{"formula": "ordered Ge0.1Si0.9", "sg": "R3m", "xc": "PET-OMAD-S (machine-learned potential)", "elastic tensor component C44 [GPa]": 44.42, "Poisson's ratio (Voigt–Reuss–Hill average)": 0.257, "estimated Vickers hardness (empirical correlation) [GPa]": 7.478, "polycrystalline longitudinal sound velocity [km s⁻¹]": 7.540, "polycrystalline transverse sound velocity [km s⁻¹]": 4.310, "Debye temperature from elastic wave velocities [K]": 522.9}
{"formula": "Ni3Co3Al2", "sg": "P-6m2", "xc": "LDA", "net magnetization [μB per atom]": 0.49}
{"formula": "ordered Sc0.6In0.4N", "sg": "I4/mmm", "xc": "MACE-MPA-0 (machine-learned potential)", "mean atomic volume [Å³ per atom]": 12.1}
{"formula": "BaO6PbZr2", "sg": "Pmm2", "case": "(001) biaxial strain, ε = +1.5%", "xc": "vdW-DF", "remark": "doubtful", "CBM effective mass [m0]": 0.71}
{"formula": "AlGe2SbTe5", "sg": "P3m1", "xc": "rVV10", "unit-cell edge length a [Å]": 4.254, "c lattice constant [Å]": 17.09, "density ρ [g cm⁻³]": 5.776, "mean nearest-neighbour (NN) spacing [Å]": 2.946}
{"formula": "ordered Mg0.25Zn0.75O", "sg": "P3m1", "case": "(11-20) biaxial strain, ε = +2.4%", "xc": "rigid-ion Morse (force field)", "mean atomic volume [Å³ per atom]": 12.0}
{"formula": "B6Co21Ni2", "sg": "Fm-3m", "xc": "PBE", "net magnetization [μB per atom]": 0.91}
{"formula": "HK", "sg": "Fm-3m", "xc": "PBE", "calculated smallest valence-to-conduction band gap at the same k-point [eV]": 3.435}
{"formula": "Al2CoRh", "sg": "P4/mmm", "case": "uniaxially strained by -0.75% along [100]", "xc": "MACE-MPA-0 (machine-learned potential)", "mean atomic volume [Å³ per atom]": 12.6}
{"formula": "ordered MoS1.5Se0.5", "case": "free-standing 2D crystal, +0.5% in-plane biaxial strain", "xc": "SCAN", "calculated smallest valence-to-conduction band gap at the same k-point [eV]": 1.675}
{"formula": "GeSi5", "sg": "Pmma", "case": "-2.4% [010] uniaxial strain, lateral dimensions fixed", "xc": "r2SCAN", "remark": "doubtful: the k-points may have missed a band edge, or a crossing of bands", "calculated bandgap [eV]": 0.56}
{"formula": "B5CZr6", "sg": "C2/m", "xc": "PBEsol", "ΔEf [eV atom⁻¹]": -0.50}
{"formula": "Sb2Sn3Te6", "sg": "C2/m", "case": "(010) biaxial strain, ε = +1%", "xc": "PBEsol", "electronic DOS in a window of about ±0.4 eV centered on the Fermi energy [states/eV per atom]": 0.347, "E(ε) − E(0) [meV atom⁻¹]": 1.975, "mean in-plane stress σ∥ (positive = tensile) [GPa]": 1.024}
{"formula": "Se5TaV", "sg": "I4mm", "case": "at 1.5 gigapascals", "xc": "r2SCAN", "electronic DOS in a window of about ±0.2 eV centered on the Fermi energy [states/eV per atom]": 0.599}
{"formula": "GaGeN2", "sg": "P63/mmc", "xc": "MACE-MPA-0 (machine-learned potential)", "ΔEf [eV atom⁻¹]": 0.31}
{"formula": "CrI2", "sg": "P21", "case": "-3% [100] uniaxial strain, lateral dimensions fixed", "xc": "LDA", "net magnetization [μB per atom]": 0.00}